Formula & Symmetry & System & Theory & net magnetization [μB/atom] \\
\hline
Al3Cu7Ru2 & I-4m2, no. 119 & biaxial ε_∥ = +2%, (001) plane & PBEsol & 0.0 \\